r²SCAN+rVV10 predicts that AuCs2Br5 [I4mm, tetragonal] has a density of 4.82 g/cm³, an energy above competing phases of 18 meV/atom and a cohesive energy of 2.76 eV/atom.

r²SCAN+rVV10 gives Ga2ZnSiAs4 [I-42m, tetragonal] an elongation of the equilibrium shape of 1.04, a flatness of the equilibrium shape of 1, a share of the equilibrium shape on its main form of face of 51 %, a mean surface energy of the equilibrium shape of 0.92 J/m², a formation energy of a 5 nm particle of -0.193 eV per atom and a sphericity of the equilibrium shape of 0.95.

r²SCAN0 gives Sn8MgSr7F48 [Fm-3m, cubic] a volume of 19.9 Å³ per atom.

r²SCAN, from the Fermi surface gives Ni9Mg2La [R-3m, rhombohedral] a mean plasma frequency of 3.05 eV.